Calculated properties

At the r²SCAN + Boltzmann transport with a constant mean free path level, ZrOs (Pm-3m) (r2SCAN structure) (remark: this method missed its lab check) shows an ordinary weak-field Hall coefficient at 295 K (negative if electron-like) of 3.40 ×10⁻¹⁰ m³/C.

According to PBE0-D3(BJ)//ωB97X-D3(BJ), gaseous RuO2(OH)2 (name: dihydroxodioxoruthenium) (remark: not checked against measurements; the double hybrid and the other functionals disagree) has a vertical ionization energy of 10.38 eV.